- ordered Mg0.75Zn0.25O(010) surface in Cm, d_slab = 6.6 Å: LDA calculated VBM–CBM gap 2.38 eV
- ordered In0.5Ga0.5S0.75Se0.25 in Cm, ultrathin sheet, layer count 1: SCAN (remark: doubtful) electron affinity 4.21 eV